low-density a-InGaZnO4 (ρ = 5.24 g/cm³), O atom (bonded to 2 In, 1 Ga and 1 Zn; 2.90 Å from the defect) at an O vacancy holding two H (charge +2; as one H on metal and a hydroxyl; the missing O was bonded to 2 In and 2 Zn; nearest metals In at 2.0 Å, In at 2.2 Å, Zn at 2.2 Å, Zn at 2.3 Å and Ga at 3.4 Å)
functional: r2SCAN meta-GGA
remark: not checked against measurements; a learned potential made the glass; without the cell's charged background, about 0.2 eV higher per unit of positive charge; with the core hole its sign may differ
O 1s XPS binding energy shift (initial-state approximation) referenced to the mean of all O sites in the defect-free film: 0.54 eV
initial-state ΔBE(O 1s) vs. the same atom without the defect: 0.33 eV

a-In–Ga–Zn–O with cation ratio In:Ga:Zn = 2:1:1, O atom (bonded to 1 In, 1 Ga and 2 Zn; 3.88 Å from the defect) at an O vacancy holding one H (charge +1; as H on metal; the missing O was bonded to 2 Ga and 1 Zn; nearest metals Ga at 1.9 Å, Zn at 1.9 Å, Ga at 2.4 Å, Ga at 2.4 Å and Ga at 3.4 Å)
functional: r2SCAN meta-GGA
remark: not checked against measurements; a learned potential made the glass; without the cell's charged background, about 0.2 eV higher per unit of positive charge; with the core hole its sign may differ
O 1s XPS binding energy shift (initial-state approximation) referenced to the mean of all O sites in the defect-free film: 0.08 eV
initial-state ΔBE(O 1s) vs. the same atom without the defect: 0.03 eV

a-In–Ga–Zn–O with cation ratio In:Ga:Zn = 5:1:3, O atom (bonded to 3 In and 1 Zn; 2.98 Å from the defect) at an O vacancy holding one H (charge +1; as H on metal; the missing O was bonded to 2 In, 1 Ga and 1 Zn; nearest metals In at 2.0 Å, In at 2.2 Å, Zn at 2.5 Å, Ga at 2.8 Å and Zn at 3.6 Å)
functional: r2SCAN meta-GGA
remark: not checked against measurements; a learned potential made the glass; the structure isn't a minimum in HSE06; without the cell's charged background, about 0.2 eV higher per unit of positive charge; with the core hole its sign may differ
O 1s XPS binding energy shift (initial-state approximation) referenced to the mean of all O sites in the defect-free film: 0.08 eV
initial-state ΔBE(O 1s) vs. the same atom without the defect: -0.01 eV

a-In–Ga–Zn–O with cation ratio In:Ga:Zn = 1:1:4, O atom (bonded to 1 Ga and 2 Zn; 2.88 Å from the defect) at an O vacancy holding two H (charge 0; as two H on metals; the missing O was bonded to 4 Zn; nearest metals Zn at 1.9 Å, Zn at 2.0 Å, Zn at 2.1 Å, Zn at 2.1 Å and Zn at 3.7 Å)
functional: r2SCAN meta-GGA
remark: not checked against measurements; a learned potential made the glass; includes a lasting rearrangement of the glass; with the core hole its sign may differ
O 1s XPS binding energy shift (initial-state approximation) referenced to the mean of all O sites in the defect-free film: -0.10 eV
initial-state ΔBE(O 1s) vs. the same atom without the defect: 0.05 eV

a-In–Ga–Zn–O with cation ratio In:Ga:Zn = 2:1:2, O atom (bonded to 2 In, 1 Ga and 1 Zn; to 1 In, 1 Ga and 1 Zn without the defect; 3.16 Å from the defect) at interstitial H (charge -1; as a hydroxyl; nearest metals Zn at 2.5 Å, In at 2.7 Å, Ga at 2.7 Å, Ga at 2.9 Å and Ga at 3.0 Å)
functional: r2SCAN meta-GGA
remark: not checked against measurements; a learned potential made the glass; it may ionize in a larger cell; metals trap two of the electrons, and in HSE06 such forms are almost never as stable as charge +1; includes a lasting rearrangement of the glass; without the cell's charged background, about 0.2 eV higher per unit of positive charge; with the core hole its sign may differ
O 1s XPS binding energy shift (initial-state approximation) referenced to the mean of all O sites in the defect-free film: 0.05 eV
initial-state ΔBE(O 1s) vs. the same atom without the defect: 0.23 eV

amorphous In-Zn-O with In:Zn = 1:1, O atom (bonded to 3 In; 2.67 Å from the defect) at an O vacancy (charge +2; the missing O was bonded to 4 In; nearest metals In at 2.1 Å, In at 2.3 Å, In at 2.6 Å, In at 2.7 Å and Zn at 3.0 Å)
functional: r2SCAN meta-GGA
remark: not checked against measurements; a learned potential made the glass; includes a lasting rearrangement of the glass; without the cell's charged background, about 0.2 eV higher per unit of positive charge; with the core hole its sign may differ
O 1s XPS binding energy shift (initial-state approximation) referenced to the mean of all O sites in the defect-free film: -0.28 eV
initial-state ΔBE(O 1s) vs. the same atom without the defect: -0.03 eV

a-In–Ga–Zn–O with cation ratio In:Ga:Zn = 1:3:6, O atom (bonded to 2 Ga and 1 Zn; 3.16 Å from the defect) at an O vacancy holding two H (charge 0; as two H on metals; the missing O was bonded to 1 In, 1 Ga and 1 Zn; nearest metals Ga at 2.2 Å, Zn at 2.2 Å, In at 2.3 Å, Zn at 3.3 Å and Zn at 3.5 Å)
functional: r2SCAN meta-GGA
remark: not checked against measurements; a learned potential made the glass; with the core hole its sign may differ
O 1s XPS binding energy shift (initial-state approximation) referenced to the mean of all O sites in the defect-free film: -0.21 eV
initial-state ΔBE(O 1s) vs. the same atom without the defect: 0.02 eV

amorphous Ga-Zn oxide (Ga:Zn = 1:5), O atom (bonded to 3 Zn; 3.08 Å from the defect) at interstitial H (charge -1; as H on metal; nearest metals Zn at 1.6 Å, Zn at 1.8 Å, Zn at 1.9 Å, Zn at 3.3 Å and Zn at 3.4 Å)
functional: r2SCAN meta-GGA
remark: not checked against measurements; a learned potential made the glass; usually not the lowest form at this charge; without the cell's charged background, about 0.2 eV higher per unit of positive charge; with the core hole its sign may differ
O 1s XPS binding energy shift (initial-state approximation) referenced to the mean of all O sites in the defect-free film: -0.69 eV
initial-state ΔBE(O 1s) vs. the same atom without the defect: -0.18 eV

a-In–Ga–Zn–O with cation ratio In:Ga:Zn = 2:2:1, O atom (bonded to 2 In and 1 Ga; 2.75 Å from the defect) at interstitial H (charge -1; as H on metal; nearest metals In at 1.7 Å, In at 3.1 Å, In at 3.2 Å, Ga at 3.4 Å and Ga at 3.5 Å)
functional: r2SCAN meta-GGA
remark: not checked against measurements; a learned potential made the glass; usually not the lowest form at this charge; includes a lasting rearrangement of the glass; without the cell's charged background, about 0.2 eV higher per unit of positive charge; with the core hole its sign may differ
O 1s XPS binding energy shift (initial-state approximation) referenced to the mean of all O sites in the defect-free film: 0.54 eV
initial-state ΔBE(O 1s) vs. the same atom without the defect: 0.26 eV

a-In–Ga–Zn–O with cation ratio In:Ga:Zn = 10:1:1, O atom (bonded to 4 In; 3.56 Å from the defect) at an O vacancy holding one H (charge -1; as H on metal; the missing O was bonded to 4 In; nearest metals In at 2.2 Å, In at 2.4 Å, In at 2.5 Å, In at 2.6 Å and In at 2.6 Å)
functional: r2SCAN meta-GGA
remark: not checked against measurements; a learned potential made the glass; it may ionize in a larger cell; metals trap two of the electrons, and in HSE06 such forms are almost never as stable as charge +1; without the cell's charged background, about 0.2 eV higher per unit of positive charge; with the core hole its sign may differ
O 1s XPS binding energy shift (initial-state approximation) referenced to the mean of all O sites in the defect-free film: -0.01 eV
initial-state ΔBE(O 1s) vs. the same atom without the defect: 0.02 eV

a-In–Ga–Zn–O with cation ratio In:Ga:Zn = 1:1:2, O atom (bonded to 2 In, 1 Ga and 1 Zn; 3.14 Å from the defect) at an O vacancy holding one H (charge +1; as H on metal; the missing O was bonded to 1 In, 1 Ga and 2 Zn; nearest metals Zn at 1.6 Å, In at 2.0 Å, Ga at 2.5 Å, Zn at 3.1 Å and Zn at 3.3 Å)
functional: r2SCAN meta-GGA
remark: not checked against measurements; a learned potential made the glass; includes a lasting rearrangement of the glass; without the cell's charged background, about 0.2 eV higher per unit of positive charge; with the core hole its sign may differ
O 1s XPS binding energy shift (initial-state approximation) referenced to the mean of all O sites in the defect-free film: -0.34 eV
initial-state ΔBE(O 1s) vs. the same atom without the defect: 0.26 eV

a-In–Ga–Zn–O with cation ratio In:Ga:Zn = 2:3:1, O atom (bonded to 2 In and 1 Ga; 2.25 Å from the defect) at an O vacancy holding two H (charge +2; as one H on metal and a hydroxyl; the missing O was bonded to 2 In, 1 Ga and 1 Zn; nearest metals Ga at 1.8 Å, In at 2.2 Å, Zn at 2.5 Å, In at 2.5 Å and In at 3.6 Å)
functional: r2SCAN meta-GGA
remark: not checked against measurements; a learned potential made the glass; without the cell's charged background, about 0.2 eV higher per unit of positive charge; with the core hole its sign may differ
O 1s XPS binding energy shift (initial-state approximation) referenced to the mean of all O sites in the defect-free film: 0.18 eV
initial-state ΔBE(O 1s) vs. the same atom without the defect: 0.46 eV

amorphous In-Ga-O with In:Ga = 1:1, O atom (bonded to 1 In and 2 Ga; 2.67 Å from the defect) at an O vacancy holding two H (charge +2; as one H on metal and a hydroxyl; the missing O was bonded to 1 In and 2 Ga; nearest metals Ga at 1.8 Å, Ga at 1.9 Å, In at 2.4 Å, Ga at 3.4 Å and In at 3.8 Å)
functional: r2SCAN meta-GGA
remark: not checked against measurements; a learned potential made the glass; without the cell's charged background, about 0.2 eV higher per unit of positive charge; with the core hole its sign may differ
O 1s XPS binding energy shift (initial-state approximation) referenced to the mean of all O sites in the defect-free film: 0.94 eV
initial-state ΔBE(O 1s) vs. the same atom without the defect: 0.49 eV

amorphous In-Ga-Zn oxide (In:Ga:Zn = 4:2:3), O atom (bonded to 2 In and 1 Zn; 2.96 Å from the defect) at interstitial H (charge -1; as H on metal; nearest metals In at 1.8 Å, In at 2.0 Å, Ga at 2.8 Å, Zn at 3.3 Å and Zn at 3.4 Å)
functional: r2SCAN meta-GGA
remark: not checked against measurements; a learned potential made the glass; usually not the lowest form at this charge; includes a lasting rearrangement of the glass; without the cell's charged background, about 0.2 eV higher per unit of positive charge; with the core hole its sign may differ
O 1s XPS binding energy shift (initial-state approximation) referenced to the mean of all O sites in the defect-free film: -0.23 eV
initial-state ΔBE(O 1s) vs. the same atom without the defect: 0.06 eV

amorphous In-Zn oxide (In:Zn = 2:1), O atom (bonded to 4 In; 2.44 Å from the defect) at an O vacancy holding two H (charge 0; as two H on metals; the missing O was bonded to 4 In; nearest metals In at 2.1 Å, In at 2.2 Å, In at 2.7 Å, In at 3.0 Å and In at 3.5 Å)
functional: r2SCAN meta-GGA
remark: not checked against measurements; a learned potential made the glass; the structure isn't a minimum in HSE06; with the core hole its sign may differ
O 1s XPS binding energy shift (initial-state approximation) referenced to the mean of all O sites in the defect-free film: 0.80 eV
initial-state ΔBE(O 1s) vs. the same atom without the defect: 0.56 eV

In2O3 in the amorphous state, O atom (neighbours In at 2.07 Å (which has 4 O), In at 2.11 Å (5 O), In at 2.16 Å (6 O); 2.58 Å from the defect) at an O vacancy (charge 0; the missing O was bonded to 3 In; nearest metals In at 1.7 Å, In at 2.1 Å, In at 2.3 Å, In at 3.3 Å and In at 4.0 Å)
functional: r2SCAN meta-GGA
remark: not checked against measurements; a learned potential made the glass; the structure isn't a minimum in HSE06; it may ionize in a larger cell; with the core hole its sign may differ
O 1s XPS binding energy shift (initial-state approximation) referenced to the mean of all O sites in the defect-free film: -0.04 eV
initial-state ΔBE(O 1s) vs. the same atom without the defect: 0.56 eV

a-In–Ga–Zn–O with cation ratio In:Ga:Zn = 1:3:2, O atom (bonded to 2 In and 1 Ga; 3.00 Å from the defect) at interstitial H (charge -1; as H on metal; nearest metals Zn at 1.8 Å, In at 1.8 Å, Ga at 2.6 Å, Zn at 2.9 Å and Zn at 3.0 Å)
functional: r2SCAN meta-GGA
remark: not checked against measurements; a learned potential made the glass; usually not the lowest form at this charge; without the cell's charged background, about 0.2 eV higher per unit of positive charge; with the core hole its sign may differ
O 1s XPS binding energy shift (initial-state approximation) referenced to the mean of all O sites in the defect-free film: -0.62 eV
initial-state ΔBE(O 1s) vs. the same atom without the defect: -0.31 eV